Computed values

| Formula | Symmetry | System | Method | Remark | Work function φ [eV] |
|---|---|---|---|---|---|
| HfNb2C3 | P-3m1 | (10-10) surface, 5.5 Å film | r²SCAN+SOC | - | 4.30 |
| monoclinic Cs2NbBr2I4 | C2/m | (001) surface, 13.1 Å thin film | r2SCAN meta-GGA | - | 4.19 |
| tetragonal Zr5Zn | P4/mmm | (110) surface, 6.7 Å thin film | r2SCAN meta-GGA | - | 3.91 |
| Ta8Pd | - | thin (100)-oriented layer, around 10 Å in thickness | DFT (PBEsol) | - | 4.03 |
| rhombohedral V2WMo2 | R-3m | (0001) surface, 17.7 Å thin film | DFT-LDA | - | 4.22 |
| orthorhombic ZrNiSi | Imm2 | (100) surface, 5.9 Å thin film | r2SCAN meta-GGA | - | 4.19 |
| rhombohedral Ti2TaNbC3 | R3m | (11-20) surface, 7.7 Å thin film | SG4 | - | 3.39 |
| tetragonal BaMg2Ge2 | I4/mmm | (100) surface, 6.9 Å thin film | r²SCAN+SOC | - | 3.54 |
| Hf4SiP | P4/mcc | (101) surface, 4.0 Å film | HSE06 hybrid DFT | - | 3.52 |
| monoclinic Y2NiSi2 | C2/m | (001) surface, 8.8 Å thin film | r2SCAN meta-GGA | - | 3.01 |
| tetragonal YRh2Zn2 | P4/mbm | (100) surface, 7.2 Å thin film | DFT (PBEsol) | - | 4.37 |
| orthorhombic SrNiGe2 | Cmmm | (100) surface, 8.3 Å thin film | DFT (PBEsol) | doubtful: the cells may differ in a second way, such as a distortion that only some of them made, so their differences needn't come from the stated change | 3.70 |
| scheelite-type UGeO4 | - | (001) surface, 11.0 Å thin film | PBEsol+SOC | doubtful | 4.26 |
| orthorhombic Mg5La6Ag | Cmmm | (010) surface, 16.5 Å thin film | HSE06 hybrid DFT | - | 3.11 |
| tetragonal PdCuGa | I4mm | (100) surface, 7.7 Å thin film | r2SCAN meta-GGA | - | 4.49 |
| CaLaPd4Ga2 | P-6m2 | (11-20) surface, 10.9 Å film | WC | - | 3.32 |